We ran r2SCAN meta-GGA on Cd1 Sn1 Te2 (#160) and found that its crystallographic density Dx is 5.007 g cm⁻³, its average nearest-neighbor distance is 2.895 angstrom, its a-axis length is 4.553 angstrom, its c lattice constant is 26.95 angstrom and its Sn-site bond length averaged over the 4 nearest neighbours is 3.167 angstrom.

When Co6 Mn5 Si1 (#71) is calculated with r2SCAN meta-GGA, the electronic DOS in a window of about ±0.4 eV centered on the Fermi energy is 0.593 states/eV per atom, the spin polarization near EF is 68.76 % and the largest local spin magnetic moment μ_spin is 3.156 μ_B.

We ran GGA-PBEsol on Al2 Co2 Ir1 Mn2 Pd1 (#115) and found that its total magnetic moment per atom is 1.1 μB per atom.

When cubic TiS2 (under +1.12% shear between [001] and [110]) is calculated with GGA-PBEsol, the reflectance at 589 nm is 37.72 %, the index of refraction at 589 nm is 2.221, the extinction coefficient at 589 nm is 1.972, the index of refraction at 193 nm is 1.110 and the extinction coefficient at 193 nm is 1.825. Experiment gives unstrained TiS2 (P-3m1) a refractive index of 3.79 (at 589 nm, only one index listed).

We ran r2SCAN meta-GGA on Bi2 Cs1 O5 Rb1 (#1) (remark: doubtful: it includes the strain energy of another functional's geometry) and found that its formation energy per atom is -1.3 eV atom⁻¹.

We ran DFT-LDA on Fe1 Ge2 Mn1 Y1 (#119) ((001) plane strained biaxially by +1.5%) and found that its total magnetic moment per atom is 0.5 μB per atom.

We ran HSE06 hybrid DFT on Ag1 Cu2 S4 Sb1 (#121) and found that its computed minimum direct band gap is 0.740 eV.

When Sr2MgHg3 (Cm) is calculated with GGA-PBEsol, the formation energy per atom is -0.5 eV atom⁻¹.